Calculated properties

According to r2SCAN with HSE06's shift, amorphous S₆₄Ge₁₉Te₁₇ (remark: a learned potential made the glass) has a real part of the refractive index at 1550 nm of 2.450.

At the r2SCAN meta-GGA level, amorphous In₂O₃-SnO₂-HfO₂ (molar ratio 28.2:37.2:34.6) (remark: a learned potential made the glass) shows a DC dielectric constant of 18.4.

According to r2SCAN+rVV10, amorphous HfO₂-ZrO₂-Al₂O₃ (molar ratio 43.8:43.8:12.4) (remark: a learned potential made the glass) has a density of 6.622 g cm⁻³, a Young's modulus E of 140 GPa, an average cation CN of 6.03, an average bond length d_avg of 2.065 Å and a ΔE_form of -3.59 eV atom⁻¹.

According to r2SCAN meta-GGA, amorphous In₂O₃-Ga₂O₃ (36 mol% Ga₂O₃, balance In₂O₃) (remark: a learned potential made the glass) has a DC dielectric constant of 14.8.